DFT results

We ran PBEsol+D3(BJ) on a nanosheet of Al₂SSe (remark: doubtful) and found that its conduction band minimum below the vacuum level is 4.31 eV.
We ran r2SCAN on HfZrBr7Cl (P1) (remark: doubtful: it includes the strain energy of another functional's geometry) and found that its excess enthalpy over a mechanical mixture of P2 HfZrCl₈ and P2 HfZrBr₈ is 0.361 meV/atom.
When the (100) surface of HfTa4C5 (C2/m) (18.2 Å film) is calculated with r2SCAN (remark: doubtful: it includes the strain energy of another functional's geometry), the surface energy is 3.72 J/m^2.
We ran PBEsol on CoCu (P-6m2) and found that its DOS near EF (about ±0.2 eV) is 1.036 states/eV per atom, its average Fermi velocity is 3.087 10⁵ m/s, its spin polarisation of the electronic states near the Fermi level is -65.65 % and its maximum site-projected spin moment is 1.563 Bohr magnetons.
We ran PBE on ScAlN2 (P4/mmm) and found that its volume is 10.2 A^3/atom.
When neutral antisite Ag on the Cu sublattice (AgCu) (next to 2 Ag, 4 Al and 6 Pt) in Pt₅AgCu₃Al₃ (P2/m) (24-atom cell, from the pure elements) is calculated with PET-MAD-S 1.6 (machine-learned potential), the defect formation energy is 0.63 eV.
We ran WC on RhCo (P6̄m2) and found that its DOS near EF (about ±0.2 eV) is 1.186 states/eV per atom, its average Fermi velocity is 3.409 10⁵ m/s, its spin polarisation of the electronic states near the Fermi level is -13.63 % and its maximum site-projected spin moment is 1.935 Bohr magnetons.
We ran PBEsol on a neutral vacancy on the Se sublattice (VSe) (site 2 of 6) in HgZn₅Se₆ (Pm) (24-atom cell, from the pure elements) and found that its defect formation energy is 3.58 eV.
When a (100)-oriented surface of Hg₃S₂Se (I4̄m2) (6.3 Å film) is calculated with PBEsol, the average distance from each atom to its closest neighbor is 2.518 Å, the z_max − z_min of the slab's atomic positions is 4.704 Å and the minimum interatomic distance is 2.471 Å.
When a N-for-O substitution (NO) in calcite-type InBO₃ (16.7% N) is calculated with LDA, the net μ_spin per cell is 1 Bohr magnetons and the maximum site-projected spin moment is 0.420 Bohr magnetons.
When CaMg₇O₂F₁₂ (Pm) is calculated with LDA (remark: doubtful: the cell isn't fully relaxed), the excess enthalpy over a mechanical mixture of P42/nmc Mg₄OF₆ and P42/nmc Ca₄OF₆ is 16.00 meV/atom.
When a P-for-O substitution (PO) in tetragonal PbWO₄ (1 in 16) is calculated with PBE0, the computed occupied-unoccupied gap is 1.839 eV, the net μ_spin per cell is 1 Bohr magnetons and the maximum site-projected spin moment is 0.312 Bohr magnetons.
When the (010) surface of CaCdS2O8 (Amm2) (10.4 Å film) is calculated with HSE06@PBE, the conduction band minimum below the vacuum level is 3.34 eV.
We ran r2SCAN+D3(BJ) on a nanosheet of BiTeCl (P6₃mc) (1 layer) (remark: doubtful) and found that its conduction band minimum below the vacuum level is 4.97 eV.
We ran PBE on an As-for-Te substitution (AsTe) (site 5 of 5) in Hg₄ZnTe₅ (Cm) (1 in 15) and found that its substitution energy E_sub is 0.85 eV.
When the (100) surface of Li2Mg (Cmcm) (12.2 Å film) is calculated with r2SCAN+D3(BJ), the surface energy is 0.76 J/m^2.
When a (001)-oriented surface of BiSeCl (Pnma) (7.8 Å film) is calculated with PBE, the conduction band minimum below the vacuum level is 4.26 eV.
When Co2SiGe (P4/mmm) is calculated with PET-OMat-S (machine-learned potential), the excess enthalpy over a mechanical mixture of Pm3̄m CoSi and Pm3̄m CoGe is 36.87 meV/atom.
When the (001) surface of AgCuSn (I4/mmm) (12.8 Å film) is calculated with PBE, the average distance from each atom to its closest neighbor is 2.742 Å, the z_max − z_min of the slab's atomic positions is 10.20 Å and the minimum interatomic distance is 2.706 Å.
We ran MACE-MPA-0 (machine-learned potential) on neutral antisite Sn on the Si sublattice (SnSi) (next to 4 Sn) in Sn₂SiGe₃ (P3m1) (36-atom cell, from the pure elements) and found that its defect formation energy is 0.05 eV.
When a Nb-for-Zr substitution (NbZr) in tetragonal ZrO₂ (1 in 8) is calculated with r2SCAN, the substitution energy E_sub is 3.32 eV.
When a neutral vacancy on the Zr sublattice (VZr) (3-fold site) in Zr₂S₃Te (P3m1) (24-atom cell) is calculated with PBE+D3(BJ) (remark: doubtful), the DOS near EF (about ±0.4 eV) is 0.240 states/eV per atom.
We ran PET-OMat-S (machine-learned potential) on a Ge-for-Al substitution (GeAl) (site 2 of 3) in GaAl₆ (R3̄m) (1 in 24) and found that its substitution energy E_sub is 0.32 eV.
When the (11-20) surface of Au3AgIn (P3m1) (6.9 Å film) is calculated with PBEsol (remark: doubtful), the DOS near EF (about ±0.2 eV) is 0.402 states/eV per atom.
We ran LDA on a nanosheet of HfTe₂ (P3̄m1) (5 layers) and found that its DOS near EF (about ±0.2 eV) is 0.300 states/eV per atom.
We ran HSE06@PBE on pyrochlore-type La₂Zr₂O₇ and found that its computed maximum gap around the Fermi energy is 5.714 eV and its computed occupied-unoccupied gap is 5.714 eV.
When Ta₃Nb₃C₄P₂ (R32) is calculated with PET-OMat-S (machine-learned potential), the ω_max(Γ) of the simulation cell is 687.1 cm-1.
When a sheet of 1T-TiSe2 (P-3m1) (3 layers) is calculated with LDA, the DOS near EF (about ±0.2 eV) is 0.296 states/eV per atom.
We ran PBE on a (110)-oriented surface of InSb (13.8 Å film) (remark: doubtful: it includes the strain energy of another functional's geometry) and found that its surface energy is 0.35 J/m^2.
When W substituting for Hf in CaHfAs2 (R-3m) (under -0.5% of biaxial strain in the (0001) plane ({111} on the underlying cubic axes), 1 in 7) is calculated with PBEsol, the DOS near EF (about ±0.4 eV) is 0.299 states/eV per atom.
We ran PBE on a nanosheet of Sn₃S₂Se₄ (remark: doubtful) and found that its average electron effective mass is 0.35 m_e.
When Sc₂YAlN₄ (Pmmm) is calculated with SCAN, the mh* (harmonic average over directions) is 0.391 m_e.